compound, space group, system, functional, remark, volume [Å³/atom]
TaW3Cu2, "Cmmm, #65", -, r²SCAN+rVV10, -, 14.8
CaSiF6, R-3, +2% uniaxial strain along [0001], HSE06 hybrid DFT, "doubtful: the pseudopotential, basis or grid may have caused an error", 15.0
InSeS, C2/m, -, vdW-DF2, -, 26.7
Ti3Pd5, P4/mmm, -, HSE12s+SOC, -, 15.2
SnPbGe4Si10, Amm2, -, PET-OMAD-S (machine-learned potential), -, 22.4
Fe2Co3Ga, "P-3m1, #164", -, DFT (PBEsol), -, 11.1
AgCN, R3m, -, DFT-LDA, doubtful: it relaxed to a cell whose proportions differ from the given one's by over 8%, 16.0
Ca2CN2H2, "P-3m1, #164", -, AM05, -, 13.9
RuNi5Cu2, "P-6m2, #187", -, r2SCAN meta-GGA, -, 11.4
Ag2CdSnSe3Te, "Cm, #8", -, PET-OMat-S (machine-learned potential), -, 30.3
Cd2AsN3, "Cmc21, #36", -, r2SCAN meta-GGA, -, 14.1
ZrSi3O8, "Cmmm, #65", -, rigid-ion Morse (force field), -, 9.4